First-principles data

Task: estimate the PET-MAD-S 1.6 (machine-learned potential) result for the (110) surface of chalcopyrite AgInSe2 (I-42d) (6.4 Å film).
Answer: specific surface energy 0.3 J/m^2

Task: estimate the PBE result for zinc-blende aluminium phosphide(110) (F-43m) (3.9 Å thin film).
Answer: specific surface energy 0.7 J/m^2

Task: estimate the MACE-MPA-0+D3(BJ) (machine-learned potential) result for Sc2InGaO6(10-10) (P-3m1) (8.7 Å thin film).
Answer: specific surface energy 1.1 J/m^2

Task: estimate the PET-OMat-S (machine-learned potential) result for the (100) surface of KCoMnAs2 (I-4m2) (3.8 Å film).
Answer: specific surface energy 0.8 J/m^2

Q: What does PET-MAD-S 1.6 (machine-learned potential) give for IrSbS(100) (Pmn21) (7.7 Å thin film)?
A: The specific surface energy is 1.6 J/m^2.

Task: estimate the PBEsol result for Ga2AlP3(100) (I-4m2) (3.9 Å thin film).
Answer: specific surface energy 0.7 J/m^2

Q: What does PBE+D3(BJ) give for a (001)-oriented surface of cuprostibite (dicopper antimonide) (12.3 Å thin film) (remark: doubtful: it includes the strain energy of another functional's geometry)?
A: The specific surface energy is 1.1 J/m^2.

Q: What does r²SCAN give for Hf2TiCN2(010) (Imm2) (11.3 Å thin film)?
A: The specific surface energy is 1.7 J/m^2.

Task: estimate the RPBE result for HfSnS4(100) (P21) (6.2 Å thin film) (remark: doubtful: it includes the strain energy of another functional's geometry).
Answer: specific surface energy 0.0 J/m^2

Task: estimate the LDA result for Ti4CN3(11-20) (R-3m) (6.0 Å thin film) (remark: doubtful: it includes the strain energy of another functional's geometry).
Answer: specific surface energy 3.5 J/m^2

Task: estimate the WC result for CuAl2-type Zr2Fe(101) (4.2 Å thin film) (remark: doubtful: it includes the strain energy of another functional's geometry).
Answer: specific surface energy 2.0 J/m^2

Task: estimate the EAM (force field) result for titanium aluminide(001) (C2/m) (4.3 Å thin film).
Answer: specific surface energy 1.2 J/m^2

Task: estimate the MACE-MPA-0 (machine-learned potential) result for the (11-20) surface of CdAg (P-6m2) (10.5 Å film).
Answer: specific surface energy 0.7 J/m^2

Q: What does PBEsol give for gallium antimonide(100) (I-4m2) (13.9 Å thin film) (remark: doubtful: it includes the strain energy of another functional's geometry)?
A: The specific surface energy is 0.5 J/m^2.

Task: estimate the PBEsol result for tetragonal copper mercury iodide(101) (16.2 Å thin film).
Answer: specific surface energy 0.1 J/m^2

Task: estimate the LDA result for InAl2GaAs3Sb(010) (Cm) (4.2 Å thin film) (remark: doubtful: it includes the strain energy of another functional's geometry).
Answer: specific surface energy 0.6 J/m^2

Task: estimate the WC result for the (100) surface of TiNbO4 (I-4m2) (5.9 Å film) (remark: doubtful: it includes the strain energy of another functional's geometry).
Answer: specific surface energy 0.8 J/m^2

Task: estimate the PET-OMAD-S (machine-learned potential) result for CuPt-ordered Ga0.5Al0.5As(11-20) (10.1 Å thin film).
Answer: specific surface energy 0.7 J/m^2

Task: estimate the PET-OMat-S (machine-learned potential) result for the (11-20) surface of WSiC2 (P63mc) (6.2 Å film).
Answer: specific surface energy 1.9 J/m^2

Q: What does PET-OMat-S (machine-learned potential) give for Si4C(11-20) (R3m) (5.2 Å thin film)?
A: The specific surface energy is 1.0 J/m^2.

Q: What does LDA give for a (001)-oriented surface of sanmartinite (zinc tungstate) (10.0 Å thin film) (remark: doubtful: it includes the strain energy of another functional's geometry)?
A: The specific surface energy is 1.2 J/m^2.

Q: What does PET-OMat-S (machine-learned potential) give for TlTaS3(010) (Pnma) (5.3 Å thin film)?
A: The specific surface energy is 0.3 J/m^2.

Task: estimate the MACE-MPA-0 (machine-learned potential) result for FeB-type titanium monosilicide(010) (10.9 Å thin film).
Answer: specific surface energy 1.9 J/m^2

Task: estimate the MACE-MPA-0 (machine-learned potential) result for platinum dibismuthide(100) (I4/mmm) (5.1 Å thin film).
Answer: specific surface energy 0.6 J/m^2